Simulation summary

Task: estimate the r2SCAN+rVV10//rev-vdW-DF2 result for the reaction RuCp(CO)* → Ru(Cp)* + CO* on Ru(0001) (remark: this method puts whole depositions too far uphill).
Answer: reaction energy at infinite separation of the adsorbed species -0.04 eV

Q: What does r2SCAN+rVV10//rev-vdW-DF2 give for scission of surface-bound CHNH₂ into surface-bound NH₂ and CH on Mo(110) (remark: not checked against measurements)?
A: The reaction energy at infinite separation of the adsorbed species is -1.47 eV.

Task: estimate the RPBE//rev-vdW-DF2 result for the reaction Rh(C2H4)2(acac)* + O* → Rh(C2H4)2* + CH3C(O)2CHC(CH3)O* on Rh(111) (acac: acetylacetonate) (remark: this method puts whole depositions too far uphill).
Answer: reaction energy at infinite separation of the adsorbed species 0.52 eV

Task: estimate the r2SCAN+rVV10 result for the reaction O-H* + CoCp2 → O-Co(C5H5)* + CpH (CoCp2 = bis(cyclopentadienyl)cobalt) on methylated a-SiO₂ representing SiOCH, with surface densities of 2.8 nm⁻² for Si-CH₃ and 1.4 nm⁻² for OH (slab cell with a surface area of 1.45 nm²) (remark: not checked against measurements; its electronic state is in doubt; one patch of a glass that a learned potential made; the slab may have a lower form).
Answer: reaction energy from the separated reactants to the separated products 0.81 eV and desorption energy E_des of the gas-phase product 1.24 eV

Task: estimate the optB88-vdW//r2SCAN+rVV10 result for the reaction Mo(NtBu)2(NMe2)2 → C12H29MoN4* + H* (by C-H scission; Mo(NtBu)2(NMe2)2 = bis(tert-butylimido)bis(dimethylamido)molybdenum) on clean tungsten (110) surface (slab cell with a surface area of 1.48 nm²) (remark: not checked against measurements).
Answer: annealed-surface reaction energy, separated reactants to adsorbed products -5.53 eV